DFT results

amorphous In-Ga-Zn oxide (In:Ga:Zn = 2:1:2), Ga atom (neighbours O at 1.85, 1.85 and 1.86 Å; H at 1.61 Å; nearest metal In at 3.03 Å; 1.61 Å from the defect) at an O vacancy holding one H (charge +1; as H on metal; the missing O was bonded to 2 Ga and 1 Zn; nearest metals Ga at 1.7 Å, Zn at 2.1 Å, Ga at 2.8 Å, Zn at 2.9 Å and In at 3.4 Å) by HSE06 on r²SCAN geometries (remark: such values missed their lab check; a learned potential made the glass; includes a lasting rearrangement of the glass) => ⁷¹Ga quadrupole coupling C_Q (eQV_zz/h) -7.3 MHz, EFG tensor asymmetry 0.65
amorphous Ga-Zn oxide (Ga:Zn = 2:1), Ga atom (with a share of the trapped electrons; neighbours O at 1.88, 1.90 and 1.93 Å; nearest metal Ga at 2.59 Å; 1.49 Å from the defect) at an O vacancy with one H 2.8 Å away (charge -1; as H on metal; the missing O was bonded to 2 Ga and 1 Zn; the metals nearest to the vacant site are Ga at 1.5 Å, Ga at 1.5 Å, Zn at 2.6 Å, Ga at 3.5 Å and Zn at 3.5 Å) by r2SCAN (remark: such values missed their lab check; a learned potential made the glass; metals trap two of the electrons) => ⁷¹Ga quadrupole coupling C_Q (eQV_zz/h) -18.7 MHz, EFG tensor asymmetry 0.54
amorphous In-Ga-Zn oxide (In:Ga:Zn = 1:2:1), Ga atom (bonded to 4 O; 3.01 Å from the defect) at an O vacancy holding one H (charge +1; as H on metal; the missing O was bonded to 2 Ga and 1 Zn; nearest metals Ga at 1.6 Å, Zn at 2.6 Å, Ga at 2.7 Å, Ga at 2.9 Å and Ga at 3.1 Å) by r2SCAN (remark: such values missed their lab check; a learned potential made the glass) => ⁷¹Ga quadrupole coupling C_Q (eQV_zz/h) 11.2 MHz, EFG tensor asymmetry 0.50
amorphous Ga-Zn oxide (Ga:Zn = 1:2), Ga atom (bonded to 4 O; 3.86 Å from the defect) at an O vacancy holding one H (charge +1; as H on metal; the missing O was bonded to 2 Ga and 1 Zn; nearest metals Ga at 2.1 Å, Zn at 2.3 Å, Ga at 2.4 Å, Ga at 3.0 Å and Zn at 3.2 Å) by LAK on r²SCAN geometries (remark: such values missed their lab check; a learned potential made the glass; includes a lasting rearrangement of the glass) => ⁷¹Ga quadrupole coupling C_Q (eQV_zz/h) 22.1 MHz